{"compound": "LuScAl₂O₆", "space_group": "P3̄m1", "method": "r2SCAN", "ΔE_f [eV per atom]": -3.54}
{"compound": "NaVO₃", "space_group": "R3c", "method": "r2SCAN", "ΔE_f [eV per atom]": -2.44, "experiment": "NaVO3 (C2/c): formation enthalpy = -1145.8 kJ/mol (298 K)"}
{"compound": "Li₃LaSb₂", "space_group": "P3̄m1", "method": "r²SCAN with independent particles and G0W0's gap, at 1064 nm", "birefringence at 1064 nm (if below the direct band gap)": 0.242, "refractive index at 1064 nm (for photon energies below the direct gap)": 4.07}
{"compound": "RbKI2", "space_group": "Fm-3m", "method": "r²SCAN+rVV10", "magnetic moment [μB/atom]": 0.00}